Calculated properties

Crystal	Space group	Case	Method	Compression modulus [GPa]
NbIr₂Co	Ama2	-	PET-OMat-S (machine-learned potential)	276
HfCr₃Al₂C₂	P3m1	-	SevenNet-l3i5 (machine-learned potential)	165
Pt₄Zn₃Al	I4/mmm	-	r2SCAN	200
Mn2Co4AlSn	R-3m	-	PET-OMat-S (machine-learned potential)	175
SrCaGeO₄	Cmcm	-	rigid-ion Morse (force field)	144
VSb₃N₅	Cm	-	MACE-MPA-0 (machine-learned potential)	61
Sc₄ZnAuAg₆	I4mm	-	PBEsol	107
Cr₄Sn	I4/m	-	r2SCAN	222
LaCdAg₃Si₂	Amm2	-	SevenNet-l3i5 (machine-learned potential)	87
ordered Li₃As₀.₅Sb₀.₅	P6̄m2	-	r2SCAN	32
NiGaO3	P63/mmc	-	MACE-MPA-0 (machine-learned potential)	164
LiSr₂CuO₄	P4/mmm	lattice fixed to that of LiSr₂AgO₄	vdW-DF2	67